Computed values

compound & symmetry & method & shear modulus [GPa] & Young's modulus [GPa] & Poisson ratio & density [g/cm³] & hydrostatic bulk modulus [GPa] & universal anisotropy index & expt. \\
\hline
K2Pd(OH)6 & R-3 & DFT-r2SCAN & 18.1 & 47.0 & 0.30 & 3.20 & 38.5 & 1.3 & density 3.18 g/cm³ (X-ray density, X-ray diffraction) \\
YbFe4Ge2 & P42/mnm & DFT-r2SCAN & 46.5 & 122 & 0.32 & 8.48 & 112 & 0.82 & - \\